Computed values

Crystal  Symmetry  Theory  Computed band-gap energy [eV]
TlIn(BO$_{3}$)$_{2}$  R-3  DD-r²SCANH with spin-orbit coupling  4.32